PET-OMat-S (machine-learned potential) run on LuVHg intermetallic in I4mm, tetragonal (remark: not the ground state) finished: volume per atom = 21 Å³ per atom
DFT (r2SCAN) run on Pb5SSe4 in Immm, orthorhombic, uniaxial strain ε = +2.4% along [001] finished: volume per atom = 29 Å³ per atom
SevenNet-0 (machine-learned potential) run on barium tin titanium oxide BaSnTi2O6 in Pmm2, orthorhombic finished: volume per atom = 13 Å³ per atom
MACE-MPA-0 (machine-learned potential) run on AgPtCu2Al8 intermetallic in C222, orthorhombic finished: volume per atom = 16 Å³ per atom